Simulation summary

HgCsBr₃ (P3₁21); r2SCAN+rVV10; net magnetic moment 0.0 μB per atom